DFT results

[r²SCAN] InSn4Bi in C2/m, #12: unscreened free-electron (Drude) plasma energy = 5.83 eV, lowest principal unscreened plasma frequency = 5.62 eV, lowest plasmon energy = 13.13 eV, Q_LSP (−ε′/ε″) at 633 nm = 1.4, absorptance averaged over the solar spectrum in the opaque limit = 16 %, luminous transmittance T_lum for a 10 nm thin film = 13 %
[r²SCAN+rVV10] barium zirconium selenide in Pm-3m, #221: average Bader volume of Ba = 29.6 Å^3, average Bader volume of Zr = 12.8 Å^3, average Bader volume of Se = 33.8 Å^3
[r²SCAN] strontium monofluoride in Fddd, #70: unscreened plasma frequency = 1.62 eV, square root of the mean-square Fermi velocity = 3.05 ×10⁵ m/s, product of resistivity and mean free path = 59.3 ×10⁻¹⁶ Ω m², smallest intraband plasma frequency = 1.32 eV, ω_p,max = 1.86 eV, ρλ along the most favorable axis = 47.7 ×10⁻¹⁶ Ω m²
[r²SCAN] CoIr3 in P63/mmc, #194: average Bader volume of Co = 9.2 Å^3, average Bader volume of Ir = 15.0 Å^3
[r²SCAN] Y4RhIr3 in P4/mmm, #123: occupation n_4d per Y atom = 2.1, centre of gravity of the occupied Y 4d states with respect to the Fermi energy = -2.78 eV, occupation n_4d per Rh atom = 8.4, centre of gravity of the occupied Rh 4d states with respect to the Fermi energy = -2.32 eV, occupation n_5d per Ir atom = 8.1, centre of gravity of the occupied Ir 5d states with respect to the Fermi energy = -2.59 eV
[HSE] Li2TlReBr8 in P-1, #2: computed band-gap energy = 0.61 eV
[r²SCAN+rVV10] CsCeFeSe3 in Cmcm, #63: ΔH_f = -1.46 eV per atom
[r²SCAN+SOC] YAgS2 in P-421m, #113: magnitude of the valence-band spin splitting = 0.00 meV, CB spin splitting = 0.00 meV
[r²SCAN] Y2AuAl6Ge4 in R-3m, #166: average Bader volume of Y = 16.6 Å^3, average Bader volume of Au = 39.4 Å^3, average Bader volume of Al = 8.4 Å^3, average Bader volume of Ge = 34.6 Å^3
[r²SCAN+rVV10] C16H14FeN6S4 in P-1, #2: occupation n_3d per Fe atom = 6.2, occupied Fe 3d band center relative to the valence band maximum = -3.14 eV, occupation n_2p per C atom = 2.4, occupied C 2p band center relative to the valence band maximum = -6.61 eV, occupation n_2p per N atom = 3.5, occupied N 2p band center relative to the valence band maximum = -6.04 eV
[r²SCAN shifted to the HSE06 gap] MnGa2PuO8 in Cmmm, #65: refractive index n_a at 589 nm = 2.80, index of refraction along b at a wavelength of 589 nm = 2.57, n_c(589 nm) = 3.16
[r²SCAN+rVV10] Tl2Hg2PaI6 in C2/m, #12: occupation n_6s per Tl atom = 2.0, occupied Tl 6s band center relative to the valence band maximum = -5.27 eV, occupation n_6p per Tl atom = 0.9, occupation n_5d per Hg atom = 10, occupied Hg 5d band center relative to the valence band maximum = -5.35 eV, occupation n_6d per Pa atom = 2.4
[HSE] BaAuO2 in C2/m, #12: computed E_g (direct) = 2.99 eV, computed E_g^SOC = 2.76 eV, computed smallest direct gap including spin–orbit coupling (SOC) = 2.99 eV
[r²SCAN] NbZnAl2 in P4/mmm, #123: real dielectric function ε_1(633 nm) = -1.7, optical dielectric constant (imaginary part, 633 nm) = 13
[r²SCAN] ZnAl14Si in Amm2, #38: EFG V_zz (Zn) = 1.43 ×10²¹ V/m², (V_xx − V_yy)/V_zz at the Zn site = 0.55, absolute value of eQV_zz/h at the zinc nucleus = 4.22 MHz, highest zero-field quadrupole resonance frequency of the Zn nuclei = 1.20 MHz, EFG V_zz (Si) = 0.76 ×10²¹ V/m², (V_xx − V_yy)/V_zz at the Si site = 0.11
[r²SCAN] LaPd7Zn5 in Imm2, #44: ΔH_f = -0.59 eV per atom